DFT results

Within DFT-r2SCAN, Ti8CoZn3 in P4/mmm (+1.5% shear strain between [110] and [001]) is found to have an electronic density of states near the Fermi level (within about 0.4 eV) of 0.751 states/eV per atom, a spin polarization near E$_{F}$ of 1.69 %, a maximum local spin moment of 1.219 μ_B, a strain energy of 1.260 meV atom⁻¹ and a shearing stress of 1.690 GPa.
Pb$_{2}$AlBiO$_{6}$ in Fm-3m, no. 225 was studied in DFT-PBEsol, where its E$_{form}$ equals -1.49 eV per atom.
Within DFT-HSE06, AgFe$_{2}$SbTe$_{4}$ in Aem2, no. 39 (+1.2% equibiaxial strain in (001)) is found to have a magnetization M of 0.00 μB/atom.
Within DFT (LDA), VMo$_{2}$Si$_{3}$C$_{6}$ in P3m1, no. 156 (uniaxial strain ∥ [1-100]: +3%) is found to have a theoretical band-gap energy of 0.00 eV.
Within PET-OMat-S (machine-learned potential), In$_{2}$Ga$_{5}$N$_{6}$Sb in R3m, no. 160 is found to have a C11 of 195.2 GPa, a C12 of 70.41 GPa, a C13 of 22.42 GPa, a C33 of 126.6 GPa and a C44 of -0.06 GPa.
Within DFT-HSE06, sodium aluminum tungstate in P-3m1, no. 164 is found to have an E$_{form}$ of -2.35 eV per atom.
Within rigid-ion Morse (force field), strontium orthostannate in P4$_{2}$/ncm, no. 138 (+1% strain along [001], no Poisson relaxation) (remark: doubtful) is found to have a strain energy of 0.898 meV atom⁻¹ and a uniaxial stress (+ tensile, − compressive) of 1.891 GPa.
Cd7ZnSeTe7 in R3m was studied in DFT-r2SCAN, where its electron band mass equals 0.10 m_0.
Within r2SCAN+rVV10, PtMo$_{2}$Te$_{3}$Se$_{3}$ in R3, no. 146 is found to have a mean atomic volume of 23.9 Å3/atom.
Au$_{2}$In$_{4}$Sn in I4mm, no. 107 (uniaxial strain ∥ [001]: -3.6%) was studied in DFT-r2SCAN, where its mean atomic volume equals 23.3 Å3/atom.
NiGe$_{2}$F$_{6}$ in C2/m, no. 12 was studied in MS1 (remark: doubtful: it includes the strain energy of another functional's geometry), where its E$_{form}$ equals -2.02 eV per atom.
Within WC, Sc$_{2}$CrNi$_{9}$ in P4/mmm, no. 123 is found to have an electronic density of states near the Fermi level (within about 0.4 eV) of 0.859 states/eV per atom, a spin polarization near E$_{F}$ of 31.57 % and a maximum local spin moment of 1.135 μ_B.
TaPt$_{6}$Ga in P4/mmm, no. 123 was studied in PET-OMat-S (machine-learned potential), where its shear modulus (VRH average) equals 79.22 GPa, its VRH-averaged elastic modulus E equals 212.7 GPa, its C11 equals 314.5 GPa, its C12 equals 180.4 GPa, its C13 equals 183.3 GPa and its C33 equals 299.9 GPa.
Within MS2, Na$_{2}$ScBiSe$_{2}$S$_{2}$ in P2/m, no. 10 (remark: doubtful: it includes the strain energy of another functional's geometry) is found to have an E$_{form}$ of -1.29 eV per atom.
Within DFT-r2SCAN, Ag$_{2}$SbScSe$_{4}$ in Ama2, no. 40 (keeping the Ag$_{2}$SbGaSe$_{4}$ lattice) is found to have a theoretical minimum direct band gap of 0.841 eV.
Within DFT (LDA), V$_{2}$Fe in I4/mmm, no. 139 (keeping the V$_{2}$Ru lattice) is found to have a magnetization M of 0.08 μB/atom.
Within PBE0, Cs5AgO2Te in P4/mmm is found to have a theoretical band-gap energy of 2.92 eV.
Within SevenNet-l3i5 (machine-learned potential), NiPt3Te4 in Fmmm is found to have an E$_{form}$ of -0.24 eV per atom.
Within WC, Ba$_{2}$SbVN$_{4}$ in P4mm, no. 99 is found to have a theoretical band-gap energy of 0.00 eV.
DySnO in P4/nmm, no. 129 was studied in HSE12s (remark: not the ground state), where its mean atomic volume equals 20.4 Å3/atom.
Within WC, BaCo$_{2}$Si in Pmmn, no. 59 is found to have a magnetization M of 0.59 μB/atom.
Within DFT-PBEsol, B2PN in I-42d is found to have a K$_{0}$ of 243 GPa.
Within DFT-r2SCAN, MgSnGeO5 in C2/c is found to have a hole effective mass (harmonic mean over directions) of 2.274 m_0.
CdSn$_{3}$S$_{4}$ in R-3m, no. 166 was studied in DFT-HSE06, where its theoretical minimum direct band gap equals 0.288 eV.